In the lab, CaAl2O4 (orthorhombic) shows a density of 2.98 g/cm³ (single crystal).
Task: estimate the r2SCAN meta-GGA result for monocalcium aluminate (P2$_1$/m, no. 11).
Answer: mass density 3.64 g/cc, decomposition energy ΔE$_d$ (compound minus competing phases) -13 meV atom⁻¹ and cohesive energy of the solid 6.27 eV/atom

Q: What does HSE06 hybrid DFT give for K$_2$CdSnO$_4$ (I$\bar{4}$, no. 82)?
A: The computed minimum direct band gap is 3.15 eV and the computed band gap including spin-orbit coupling is 3.15 eV.

Task: estimate the r2SCAN meta-GGA result for the (0001) surface plane of RePt$_2$ (P6$_3$/mmc, no. 194).
Answer: vacuum work function 5.1 eV

Task: estimate the r2SCAN+rVV10 result for SrSn$_2$Se$_5$ (Cmcm, no. 63).
Answer: G 22 GPa and elastic modulus 56 GPa

Task: estimate the r2SCAN meta-GGA result for ZrCuSn (P6$_3$/mmc, no. 194).
Answer: net magnetic moment μ 0.0 μ_B/atom

Q: What does r2SCAN meta-GGA give for ZrMo$_3$N$_6$ (P6$_3$/mcm, no. 193)?
A: The G is 121 GPa and the elastic modulus is 307 GPa.

Task: estimate the r2SCAN meta-GGA result for Cu4SiP11 (P-4).
Answer: net magnetic moment μ 0.0 μ_B/atom

Task: estimate the r2SCAN meta-GGA result for InAlO$_3$ (P6$_3$/mmc, no. 194).
Answer: cell volume per atom 11 A^3/atom

Q: What does r2SCAN meta-GGA give for the (2-12) surface of MnTi7O16 (P-1)?
A: The adsorption energy for NH$_3$ bound to a cationic metal or metalloid centre is -1.95 eV.

Q: What does HSE06 hybrid DFT give for LiBiOTe (P4/nmm, no. 129)?
A: The cell volume per atom is 20 A^3/atom.

Q: What does r2SCAN+U give for Cu5AuGe5BO18 (P1)?
A: The decomposition energy ΔE$_d$ (compound minus competing phases) is 75 meV atom⁻¹.

Task: estimate the r2SCAN+rVV10 result for CsKAgSeBr (Cmc2$_1$, no. 36).
Answer: cell volume per atom 34 A^3/atom

Task: estimate the RPBE result for the (001) surface plane of Co$_3$Pt (P2/c, no. 13) (slab: large).
Answer: ΔE_O (RPBE) 0.01 eV

Q: What does HSE06 hybrid DFT give for Sc$_2$Ge$_3$Br$_6$Cl$_6$ (P$\bar{3}$1m, no. 162)?
A: The computed minimum direct band gap is 2.98 eV and the computed band gap including spin-orbit coupling is 2.91 eV.

Task: estimate the r2SCAN meta-GGA result for Co$_3$Ir (P6$_3$/mmc, no. 194).
Answer: G 87 GPa and elastic modulus 233 GPa

Q: What does PBE0 give for Cs$_3$YI$_6$ (P2$_1$/c, no. 14)?
A: The computed minimum direct band gap is 5.38 eV, the mass density is 3.77 g/cc and the decomposition energy ΔE$_d$ (compound minus competing phases) is 10 meV atom⁻¹.

Q: What does r2SCAN meta-GGA give for CsTa3W6Si18N36 (P-6m2)?
A: The formation energy from the elements is -1.2 eV/atom.

Task: estimate the the study of adsorption in BEEF-vdW (on RPBE's structures) result for the (101) surface plane of Rh$_2$SiAs (Pmn2$_1$, no. 31) (slab: large).
Answer: σ$_{BEEF}$-vdW(ΔE$_{ads}$(H)) 0.07 eV, σ$_{BEEF}$-vdW(ΔE$_{ads}$(S)) 0.08 eV and σ$_{BEEF}$-vdW(ΔE$_{ads}$(H) − ΔE$_{ads}$(S)) 0.06 eV

Q: What does r2SCAN meta-GGA give for BaTa$_{10}$Ru$_8$ (P4/mmm, no. 123)?
A: The maximum local magnetic moment is 0.31 Bohr magnetons, the μ_0M_s is 0.00 T, the unsigned degree of spin polarisation at E$_F$ is 0.00 % and the lowest energy among non-FM spin configurations, referenced to FM is -10.1 meV per magnetic atom.

Q: What does r2SCAN meta-GGA give for Ni$_5$Al$_3$Si$_5$ (R3m, no. 160)?
A: The mass density is 5.17 g/cc, the cohesive energy of the solid is 4.91 eV/atom and the total DOS at the Fermi energy is 0.157 per eV per atom.

Task: estimate the r2SCAN+rVV10 result for the (20$\bar{2}$1) surface plane of PdBi (P6$_3$/mmc, no. 194) (remark: perhaps lowered by a distortion).
Answer: surface energy per unit area 0.9 J/m²

Q: What does r2SCAN meta-GGA give for CsBa$_7$Ir$_{12}$O$_{36}$(O$_2$) (P1, no. 1)?
A: The mass density is 7.81 g/cc, the decomposition energy ΔE$_d$ (compound minus competing phases) is 15 meV atom⁻¹, the cohesive energy of the solid is 5.09 eV/atom and the total DOS at the Fermi energy is 0.30 per eV per atom.

Q: What does r2SCAN meta-GGA give for the (411) surface plane of La$_4$Mg$_6$IrSn$_6$ (Im$\bar{3}$m, no. 229)?
A: The surface energy per unit area is 1.0 J/m².

Task: estimate the r2SCAN meta-GGA result for K$_3$Bi$_2$(PO$_4$)$_3$ (C2/c, no. 15).
Answer: bulk elastic modulus 55 GPa

Task: estimate the r2SCAN+U result for Ti$_{24}$Nb$_2$O$_{53}$ (C2, no. 5).
Answer: mass loss as O$_2$ in the first decomposition step 0.2 %

Task: estimate the r2SCAN meta-GGA result for MgSbTe$_3$ (R3m, no. 160).
Answer: formation energy from the elements -0.3 eV/atom

Q: What does HSE06, as a correction to r2SCAN give for the (001) surface plane of Bi$_6$CdO$_4$(PO$_4$)$_4$ (P$\bar{1}$, no. 2) (against: InP) (remark: about 1.3 eV more on a face of like energy)?
A: The HSE06 depth of the valence band maximum below the vacuum level is 6.57 eV and the HSE06 electron affinity is 1.69 eV.

Task: estimate the the study of a defect (r2SCAN+rVV10, against HSE06's band edges) result for the H interstitial in MgBeC (P4/nmm, no. 129).
Answer: defect formation energy (DFE) with E$_F$ at the center of the band gap, under defect-favoring growth conditions 2.01 eV

Q: What does r2SCAN meta-GGA give for Ni2ZrSb (Fm-3m)?
A: The mass density is 8.91 g/cc, the decomposition energy ΔE$_d$ (compound minus competing phases) is 197 meV atom⁻¹, the cohesive energy of the solid is 4.80 eV/atom and the total DOS at the Fermi energy is 0.35 per eV per atom.

Q: What does r2SCAN meta-GGA give for Tm$_3$AsSe$_2$ (Immm, no. 71)?
A: The cell volume per atom is 23 A^3/atom.

Task: estimate the r2SCAN+rVV10 result for Ba2Sr2MgCdMo2O12 (R-3).
Answer: mass density 6.06 g/cc and cohesive energy of the solid 5.63 eV/atom

Q: What does DFT (PBEsol) give for YNi$_3$P$_3$ (I4/mmm, no. 139)?
A: The computed bandgap energy is 0.0 eV.